{"compound": "GeTi₃", "space_group": "Pm-3n", "method": "HISS", "DOS within ~0.4 eV of E_F [states/eV per atom]": 1.091}
{"compound": "Ca₃RhZn₃", "space_group": "P-1", "system": "Al on the Zn site (AlZn) (3-fold site), 1 out of 12", "method": "DFT-HSE06", "DOS within ~0.4 eV of E_F [states/eV per atom]": 0.504}
{"compound": "CoGe₄Ni₇", "space_group": "Pm", "system": "neutral vacant Ge site (VGe) (site 2 of 4), supercell of 24 atoms", "method": "DFT-HSE06", "DOS within ~0.4 eV of E_F [states/eV per atom]": 0.405}
{"compound": "Co2NiAl3", "space_group": "P4/mmm", "system": "neutral Al vacancy (next to 4 Co and 4 Ni), 24-atom cell", "method": "mBEEF", "DOS within ~0.4 eV of E_F [states/eV per atom]": 0.437}
{"compound": "Fe₃RhSb₈", "space_group": "P2/m", "system": "neutral vacant Fe site (VFe) (site 1 of 2), supercell of 24 atoms", "method": "DFT-PBEsol", "DOS within ~0.4 eV of E_F [states/eV per atom]": 0.572, "spin polarization near E_F [%]": 1.72, "net spin magnetisation per cell [μB]": 1.376, "maximum spin magnetic moment on a single atom [μB]": 0.563}
{"compound": "Mg2Al3B10", "space_group": "P6/mmm", "method": "WC", "DOS within ~0.4 eV of E_F [states/eV per atom]": 0.101}
{"compound": "TaMnB4", "space_group": "P6/mmm", "method": "DFT-r2SCAN", "DOS within ~0.4 eV of E_F [states/eV per atom]": 0.267, "maximum spin magnetic moment on a single atom [μB]": 2.907}
{"compound": "Mo₂S₈WZr", "space_group": "P-6m2", "system": "neutral vacant Mo site (VMo), supercell of 36 atoms", "method": "DFT-HSE06", "DOS within ~0.4 eV of E_F [states/eV per atom]": 0.110}
{"compound": "Hf₂Pt₉Sc", "space_group": "P4/mmm", "system": "W on the Hf site (WHf), 1 out of 8", "method": "DFT-r2SCAN", "DOS within ~0.4 eV of E_F [states/eV per atom]": 0.295}
{"compound": "Nb₅Si₄", "space_group": "P6₃/mcm", "system": "neutral B in an interstitial position (Bᵢ), supercell of 36 atoms", "method": "DFT-PBEsol", "DOS within ~0.4 eV of E_F [states/eV per atom]": 0.557}
{"compound": "Hf₂S", "space_group": "Cmcm", "method": "DFT-r2SCAN", "remark": "doubtful: the average over energy may be far from the value at the Fermi level itself, and can even change the other way", "DOS within ~0.4 eV of E_F [states/eV per atom]": 0.432}
{"compound": "Al₂Au₈Mg", "space_group": "P-1", "system": "Hg on the Al site (HgAl), 1 out of 6", "method": "r²SCAN+SOC", "DOS within ~0.4 eV of E_F [states/eV per atom]": 0.244}
{"compound": "AsLa₆P₂Te₃", "space_group": "P-1", "system": "neutral vacant Te site (VTe) (site 1 of 2), supercell of 36 atoms", "method": "DFT-HSE06", "DOS within ~0.4 eV of E_F [states/eV per atom]": 0.391}
{"compound": "Ti2AlC MAX phase", "space_group": "P63/mmc", "system": "N substituting for C, 1 in 8", "method": "HSE03", "DOS within ~0.4 eV of E_F [states/eV per atom]": 0.300}
{"compound": "Co₄FeNi₇", "space_group": "P-1", "method": "r²SCAN+rVV10", "DOS within ~0.4 eV of E_F [states/eV per atom]": 0.833, "spin polarization near E_F [%]": -67.42, "maximum spin magnetic moment on a single atom [μB]": 3.080}
{"compound": "TiHf2NbO8", "space_group": "Pmm2", "system": "neutral O vacancy (site 5 of 8), 24-atom cell", "method": "HISS", "DOS within ~0.4 eV of E_F [states/eV per atom]": 0.110}
{"compound": "NbSe₄V", "space_group": "C2/m", "method": "r²SCAN+D3(BJ)", "DOS within ~0.4 eV of E_F [states/eV per atom]": 0.225, "spin polarization near E_F [%]": -35.97, "maximum spin magnetic moment on a single atom [μB]": 1.408, "E_mix (ref. NbSe₂ and VSe₂, both P63/mmc) [meV per atom]": -7.887}
{"compound": "BaBi₂In₃", "space_group": "C2/m", "method": "rev-vdW-DF2", "DOS within ~0.4 eV of E_F [states/eV per atom]": 0.434}
{"compound": "Ir", "system": "substitutional Co dopant (CoIr), 12.5% Co doping", "method": "rSCAN", "remark": "doubtful", "DOS within ~0.4 eV of E_F [states/eV per atom]": 0.895, "net spin magnetisation per cell [μB]": 3.36, "maximum spin magnetic moment on a single atom [μB]": 2.227}
{"compound": "Ag₂Au₁₀La", "space_group": "P-1", "system": "Cd on the Au site (CdAu) (site 5 of 6), 1 out of 20", "method": "mBEEF", "DOS within ~0.4 eV of E_F [states/eV per atom]": 0.307}
{"compound": "As₂CuPtSr", "space_group": "P4/nmm", "system": "neutral As interstitial (Asᵢ), supercell of 30 atoms", "method": "DFT-HSE06", "DOS within ~0.4 eV of E_F [states/eV per atom]": 0.232}
{"compound": "BaPtCu", "space_group": "P-6m2", "system": "Sr substituting for Ba, 1 in 8", "method": "SOGGA", "DOS within ~0.4 eV of E_F [states/eV per atom]": 0.432}
{"compound": "AuMgZn₂", "space_group": "I4/mmm", "system": "Cd on the Zn site (CdZn), 1 out of 16", "method": "DFT-PBEsol", "remark": "doubtful", "DOS within ~0.4 eV of E_F [states/eV per atom]": 0.242}
{"compound": "MoNi₄Pt", "space_group": "F-43m", "system": "Cu on the Ni site (CuNi), 1 out of 16", "method": "r²SCAN+rVV10", "DOS within ~0.4 eV of E_F [states/eV per atom]": 0.942}